Calculated properties

The ligand transfer F* + Hacac → acac* + HF, which hands acac to a top Hf atom (originally bonded to 6 F) on (-111) surface of HfF4 (1.78 nm² cell) was studied in r²SCAN+rVV10, where its Bader charge of the reacting Hf atom at the transition state equals 2.89 e, its Bader charge of the reacting F atom at the transition state equals -0.74 e and its Bader charge of the reacting H atom at the transition state equals 0.68 e.
The reaction Sn(NMe2)4 → Sn(NMe2)3* + NMe2* (dissociative adsorption) on bare HfO2(-111) slab of the monoclinic polymorph (1.31 nm² cell) was studied in r²SCAN+rVV10 (remark: crowded by its periodic images; the saddle covers only a later part of the step), where its Bader charge of the reacting Hf atom at the transition state equals 2.71 e, its Bader charge of the reacting O atom at the transition state equals -1.29 e, its Bader charge of the reacting Sn atom at the transition state equals 2.14 e and its Bader charge of the reacting N atom at the transition state equals -1.20 e.